Calculated properties

RPBE gives an ordered alloy with Bi on 1 of 8 N sites in AlN in P63mc (wurtzite structure, neutral Al8N7Bi cell of symmetry P3m1, in shear on (10-10) along [-12-10], other stresses relaxed) a Cauchy shear stress at 14.9% shear strain of 7.56 GPa and a Cauchy shear stress at 15.8% shear strain of 7.55 GPa.